First-principles data

Pt2MoTeSe5 (Cm)
functional: MACE-MPA-0 (machine-learned potential)
remark: doubtful: it relaxed to a cell whose proportions differ from the given one's by over 8%
atomic volume: 24.6 Å³/atom

Zr2SnS4Te2 (Cm)
functional: r2SCAN+rVV10
calculated E_gap: 0.00 eV

SrZrO3 (Pnma), -1.2% uniaxial strain along [100]
functional: r2SCAN
calculated minimum vertical band gap: 4.291 eV

Sn3Ge12Si (P3m1)
functional: MACE-MPA-0 (machine-learned potential)
VRH shear modulus G: 31.25 GPa
polycrystalline Young's modulus (Hill): 80.58 GPa
elastic stiffness constant C11: 104.8 GPa
elastic stiffness constant C12: 44.97 GPa
elastic stiffness constant C13: 37.32 GPa
elastic stiffness constant C33: 125.5 GPa